Simulation summary

| formula | space group | case | experimental value | theory | remark | result |
|---|---|---|---|---|---|---|
| TiSiO4 | Cmmm | - | - | GGA-PBE | - | calculated lowest direct band-gap energy E_dir 1.023 eV |
| antiperovskite Fe3AlC | - | - | - | WC | - | mean atomic volume 10.3 A^3/atom |
| PdZnP4 | Pc, No. 7 | - | - | r2SCAN meta-GGA | doubtful: it includes the strain energy of another functional's geometry | E_form -0.26 eV per atom |
| ZrNiCu | P-62m, No. 189 | -0.75% [1-100] uniaxial strain | - | PET-OMAD-S (machine-learned potential) | - | mean atomic volume 14.5 A^3/atom |
| Co3ZnFe8O16 | P-4m2, No. 115 | - | - | r2SCAN meta-GGA | - | net magnetic moment μ 1.10 μB/atom |
| RuCo2NiSi8 | R3m, No. 160 | -1% [0001] uniaxial strain | - | GGA-PBE | - | calculated VBM–CBM gap 0.00 eV |
| Si4C | Cm, No. 8 | ε_biax = +0.5% in the (0001) plane | - | PET-OMAD-S (machine-learned potential) | - | strain energy 0.491 meV per atom; direction-averaged in-plane stress σ_ip (positive for tension) 0.970 GPa |
| LiNbO3-type manganese titanate | - | ε_biax = -3% in the (0001) plane | - | r2SCAN meta-GGA | doubtful | CBM effective mass 2.06 m_0 |
| Sc2InN3 | P-3m1, No. 164 | +3.6% shear, axes [0001] and [1-100] | - | AM05 | - | calculated VBM–CBM gap 0.39 eV |
| ordered BaHf0.5Zr0.5O3 | P4/mmm, No. 123 | - | - | LAK | doubtful: it includes the strain energy of another functional's geometry | E_form -3.68 eV per atom |
| ordered Zr0.5Ti0.5O2 | P-4m2, No. 115 | at 10 gigapascals | - | GGA-PBE | doubtful | CBM effective mass 0.98 m_0 |
| TaMn3Zn4 | Cmmm, No. 65 | ε_biax = -1.5% in the (100) plane | - | GGA-PBEsol | - | longest Ta bond length in the first coordination shell 2.778 Å; ε_⊥ (normal to the (100) plane) 2.484 % |
| tetragonal thallium pertechnetate | - | - | - | DFT-LDA | - | directionally averaged hole effective mass (harmonic mean) 0.860 m_0; G_VRH 11.93 GPa; VRH-averaged elastic modulus E 32.56 GPa; C11 54.31 GPa; C12 41.32 GPa |
| CoPt2RuSi4 | Pm, No. 6 | - | - | GGA-PBEsol | - | net magnetic moment μ 0.01 μB/atom |
| CoNi3Ge2Si2 | Pm, No. 6 | ε_biax = +2.4% in the (001) plane | - | SevenNet-0 (machine-learned potential) | - | strain energy 6.176 meV per atom; direction-averaged in-plane stress σ_ip (positive for tension) 3.128 GPa |
| PbCdSe2 | P3m1, No. 156 | - | - | PET-MAD-S 1.6 (machine-learned potential) | - | E_form -0.58 eV per atom |
| Mg2ZnO3 | P-3m1, No. 164 | - | - | GGA-PBE | - | directionally averaged hole effective mass (harmonic mean) 1.083 m_0 |
| PbZnSSe | R3m, No. 160 | - | - | BLYP | - | mean atomic volume 28.2 A^3/atom |
| RuCoSi4 | R-3m, No. 166 | - | - | GGA-PBEsol | - | mean atomic volume 13.6 A^3/atom |
| L12 MnNi3 | Pm-3m | +1% biaxial strain in the (111) plane, other dimensions held | unstrained MnNi3 (Cu3Au type, Pm-3m): saturation moment per atom 1.1 μB (0 K, ordered) | GGA-PBEsol | - | net magnetic moment μ 1.15 μB/atom |
| ordered Si0.5Ge0.5 | Cm, No. 8 | - | - | Tersoff (force field) | - | mean atomic volume 21.3 A^3/atom |
| Ga2InAsSb2 | I-4m2, No. 119 | +4.5% shear, axes [001] and [110] | - | GGA-PBEsol | - | calculated VBM–CBM gap 0.00 eV |
| SnPtS4 | C2/m | +2% biaxial strain in the (100) plane, other dimensions held | - | PBE+D3(BJ) | - | CBM effective mass 0.42 m_0 |
| YScGaN3 | P3m1, No. 156 | - | - | GGA-PBE | - | incompressibility 179 GPa |